First-principles data

| Compound | System | Theory | Remark | Solute-to-nearest-Cu distance for the Ti solute [angstrom] | Solute-to-nearest-Mo distance for the Ti solute [angstrom] | Bader partial charge of the Ti impurity atom [e] | m_Hirshfeld of the Ti solute [Bohr magnetons] | V_Vor(Ti solute) [Å³] |
|---|---|---|---|---|---|---|---|---|
| Ti at the coincidence interface of Cu(111) with Mo(110) | most stable site, one solute atom per 1.11 nm², matched at 10:8 surface cells, rotated by 5.3°, Mo strained by 0.3% and -1.7% | r2SCAN | an idealized interface, with no sites tried inside the Mo | 2.54 | 2.65 | 1.30 | 0.00 | 13.2 |